First-principles data

## Ca2PtCuAs2 (space group P-6m2)
HSE results
calculated bandgap energy: 0.00 eV

## Ta2Al4C5 (space group R-3m, no. 166)
r²SCAN results
calculated bandgap energy: 0.00 eV

## Ba24In15BiP32 (space group P1)
HSEsol results
calculated bandgap energy: 1.20 eV

## SrMgNi4 (space group F-43m)
r²SCAN results
calculated bandgap energy: 0.00 eV

## AgCdZnAlS4 (space group I-4, no. 82)
HSE results
calculated bandgap energy: 2.82 eV

## RbAu (space group P63/mmc)
HSE results
calculated bandgap energy: 3.22 eV

## TaW3Ir4Pt4 (space group Amm2)
r²SCAN results
calculated bandgap energy: 0.00 eV

## MoS3 (space group Ama2, no. 40)
HSE results
calculated bandgap energy: 1.43 eV

## Mg2P2Se6 (space group R-3, no. 148)
HSE results
calculated bandgap energy: 3.01 eV

## Cs2Mg3O4 (space group Ibam, no. 72)
HSE results
calculated bandgap energy: 4.80 eV

## Ca2LaTaO6 (space group Pc, no. 7)
HSE results
calculated bandgap energy: 5.80 eV

## Al2Ge3O9 (space group P-1, no. 2)
r²SCAN results
calculated bandgap energy: 3.71 eV

## KInTe2 (space group R3m, no. 160)
r2SCAN+rVV10 results
calculated bandgap energy: 0.00 eV

## BiAlF6 (space group R-3, no. 148)
r²SCAN results
calculated bandgap energy: 5.68 eV

## TiZnAl5As7 (space group P1, no. 1)
HSE results
calculated bandgap energy: 1.74 eV

## Ac2GaN3 (space group Cmcm, no. 63)
HSE results
calculated bandgap energy: 2.00 eV